{"compound": "4H-silicon carbide", "system": "Nb atom occupying a Si lattice site (Nb_Si), 4H polytype, charge -1, spin 1, on the quasi-cubic site of Si, about C3v symmetry, nucleus: Si with 4 C at 1.84 to 1.92 Å, 2.9 Å from the atom with the most spin, mean of 3 alike", "method": "DD-PBE0 on HSE06 geometries", "remark": "the isotropic part lacks core polarization", "isotropic ²⁹Si hyperfine coupling a [MHz]": -26.7, "axial ²⁹Si hyperfine coupling b (A∥ = a + 2b) [MHz]": -0.45}
{"compound": "diamond cubic Si", "space_group": "Fd-3m", "system": "S on Si's site next to Te on Si's site, charge +1, spin 1/2, about Cs symmetry, nucleus: Si with 4 Si at 2.35 to 2.37 Å, 3.75 Å from the atom with the most spin, mean of 2 alike", "method": "PBEsol on HSE06 geometries", "remark": "probably depends on the cell's size; sensitive to the k-mesh; the isotropic part lacks core polarization", "isotropic ²⁹Si hyperfine coupling a [MHz]": -14.6, "axial ²⁹Si hyperfine coupling b (A∥ = a + 2b) [MHz]": -0.66}